DFT results

- tetragonal Nb2S5 in No. 139: RPBE density of states within about 0.2 eV of the Fermi level 0.431 states/eV per atom
- copper (Cu), at 7.5 GPa: rSCAN density of states within about 0.2 eV of the Fermi level 0.276 states/eV per atom, mean Fermi velocity 11.69 10⁵ m/s